Ba2Sn3O8 in C2/m by DFT (r2SCAN) -> formation energy -2.32 eV per atom
Sr4AsPClBr in P2/m by DFT (LDA) (remark: doubtful: it includes the strain energy of another functional's geometry) -> formation energy -1.75 eV per atom
trigonal IrRhPd in P-3m1, #164 by PET-OMat-S (machine-learned potential) -> formation energy 0.00 eV per atom
tetragonal LaNiRuGe2 in I-4m2, #119 by DFT (r2SCAN) -> formation energy -0.68 eV per atom
orthorhombic Sc5Si2Te2 in Cmce, #64 by DFT-PBEsol -> formation energy -1.04 eV per atom
trigonal CoPtF6 in P-31c, #163 by r2SCAN+rVV10 -> formation energy -1.85 eV per atom
monoclinic In4As3PS8Se8 in C2, #5 by DFT-PBEsol -> formation energy -0.20 eV per atom
tetragonal TaPd8 in I4/mmm, #139 by BLYP (remark: doubtful: it includes the strain energy of another functional's geometry) -> formation energy -0.26 eV per atom
hexagonal BaCdOS in P6_3mc, #186 by hybrid DFT (HSE06) -> formation energy -1.78 eV per atom
ZrFeP in Pnma by DFT (r2SCAN) -> formation energy -0.96 eV per atom
tetragonal TbCo2B2 in I4/mmm, #139 by DFT (r2SCAN) (remark: not the ground state) -> formation energy -0.52 eV per atom
tetragonal Ir3Ga2Al in P4/mmm, #123 by optB88-vdW (remark: doubtful: it includes the strain energy of another functional's geometry) -> formation energy -0.50 eV per atom
michenerite (PdBiTe) by optB88-vdW (remark: doubtful: it includes the strain energy of another functional's geometry) -> formation energy -0.24 eV per atom
tetragonal V5Cr4 in I4/mmm, #139 by DFT-PBEsol -> formation energy -0.07 eV per atom
hexagonal ordered Ba0.5Sr0.5Rh3Zn2 in P6/mmm, #191 by BEEF-vdW -> formation energy -0.36 eV per atom
orthorhombic W3Ta3Al2 in Pmm2, #25 by DFT (r2SCAN) -> formation energy -0.14 eV per atom
hexagonal ordered Hf2In0.5Ga0.5N in P-6m2, #187 by optB88-vdW (remark: doubtful: it includes the strain energy of another functional's geometry) -> formation energy -1.27 eV per atom
BaAlP2O8 in P-3m1 by hybrid DFT (HSE06) (remark: doubtful: it includes the strain energy of another functional's geometry) -> formation energy -2.57 eV per atom
AlSnO3 in P-31m by hybrid DFT (HSE06) (remark: doubtful: it includes the strain energy of another functional's geometry) -> formation energy -2.23 eV per atom
monoclinic ordered Mg4PdAg2Sn0.5Si0.5 in C2/m, #12 by PET-OMAD-S (machine-learned potential) -> formation energy -0.30 eV per atom
orthorhombic SrCaMgPBi in Cmc2_1, #36 by SevenNet-l3i5 (machine-learned potential) -> formation energy -0.91 eV per atom
hexagonal Zr6MnSi2 in P-62m, #189 by DFT (LDA) (remark: doubtful: it includes the strain energy of another functional's geometry) -> formation energy -0.52 eV per atom
triclinic Bi3Sb3S4Te5 in P1, #1, nanosheet, 1 layer by r2SCAN+D3(BJ) -> formation energy -0.19 eV per atom
tetragonal Sc2Zn in I4/mmm, #139 by TM (remark: doubtful: it includes the strain energy of another functional's geometry) -> formation energy -0.21 eV per atom